## monoclinic HfO2 (P21/c), Al on Hf's site next to Nb on Hf's site, charge -1, spin 1/2, about C1 symmetry, nucleus: Nb with 7 O at 2.02 to 2.25 Å, part of the defect and with the most spin
r²SCAN on HSE06 geometries results
remark: not checked against measurements
⁹³Nb NQCC: 107 MHz

## tetragonal rutile SnO2, Sn vacancy adjacent to Nb incorporated on the Sn sublattice, charge -2, spin 1/2, about C1 symmetry, nucleus: Nb with 6 O at 1.80 to 2.17 Å, part of the defect, 5.02 Å from the atom with the most spin
PBEsol on HSE06 geometries results
remark: not checked against measurements
⁹³Nb NQCC: 65.1 MHz

## m-ZrO2, Nb incorporated on the Zr sublattice adjacent to Cl incorporated on the O sublattice, charge +1, spin 1/2, on the O site with 3 Zr at a mean 2.09 Å, about C1 symmetry, nucleus: Nb with 6 O at 2.03 to 2.20 Å and 1 Cl at 2.37 Å, part of the defect and with the most spin
PBEsol on HSE06 geometries results
remark: not checked against measurements
⁹³Nb NQCC: 63.5 MHz